Formula; Space group; Theory; Result
BaAg5Ga7; Imm2; r2SCAN; "number of electrons in occupied 4p states per Ga atom 2.2; occupied Ga 4p band center relative to the Fermi level -3.54 eV"
Li2Nb3Cl9; C2/m; r2SCAN; "electric field gradient Vzz at Li 0.172 ×10²¹ V/m²; asymmetry parameter η of the Li EFG tensor 0.81; magnitude of the Li quadrupole coupling constant 0.166 MHz; highest ν_NQR(Li) 0.092 MHz"
LaRuIrP₂; P4/nmm; r2SCAN; "number of electrons in occupied 5d states per Ir atom 7.9; occupied Ir 5d band center relative to the Fermi level -3.59 eV; number of electrons in occupied 3p states per P atom 3.4; occupied P 3p band center relative to the Fermi level -4.82 eV"
YAuIn; P6̄2m; r2SCAN; ΔEf -0.9 eV atom⁻¹
Co₂OF₃; Imma; r²SCAN+U; ΔEf -2.0 eV atom⁻¹
K₂PuCl₆; C2/m; r²SCAN+U; local magnetic moment on Pu 3.86 Bohr magnetons
ScZrPtGa; Amm2; r2SCAN; electronic density of states at the Fermi level N(EF) 0.68 per eV per atom
Li₅SbS₄Cl₂; Amm2; r2SCAN; "electron effective mass along the a axis 0.62 mₑ; me*[010] 1.9 mₑ; me*[001] 17 mₑ"